Computed values

Q: What does r²SCAN+rVV10 give for an M-phase (P21/c) ZrO2 (-111) film with 5 layers of metal ions and vacuum on both sides (double-sided NH3 adsorption, 1 per side per 44 Å² cell) (remark: not checked against measurements)?
A: The average cation Bader charge in cation layer 1 from the surface (averaged over both surfaces) is 2.64 e, the average cation Bader charge in cation layer 2 from the surface (averaged over both surfaces) is 2.68 e and the average cation Bader charge in cation layer 3 from the surface (averaged over both surfaces) is 2.68 e.

Task: estimate the r²SCAN+rVV10 result for a T-phase (P42/nmc) Hf0.5Zr0.5O2 (001) film with 6 layers of metal ions and vacuum on both sides (indices based on a 3.6 × 3.6 × 5.2 Å unit cell, alternating Hf/Zr layers, 1 extra O (peroxo) per 26 Å² on each side) (remark: not checked against measurements).
Answer: average cation Bader charge in cation layer 1 from the surface (averaged over both surfaces) 2.62 e, average cation Bader charge in cation layer 2 from the surface (averaged over both surfaces) 2.67 e and average cation Bader charge in cation layer 3 from the surface (averaged over both surfaces) 2.67 e

Q: What does r²SCAN+rVV10 give for an M-phase (P21/c) HfO2 (011) film with 8 layers of metal ions and vacuum on both sides (NH groups replacing surface oxygen one for one, 1 per 37 Å² on each face) (remark: not checked against measurements)?
A: The average cation Bader charge in cation layer 1 from the surface (averaged over both surfaces) is 2.56 e, the average cation Bader charge in cation layer 2 from the surface (averaged over both surfaces) is 2.63 e, the average cation Bader charge in cation layer 3 from the surface (averaged over both surfaces) is 2.65 e and the average cation Bader charge in cation layer 4 from the surface (averaged over both surfaces) is 2.65 e.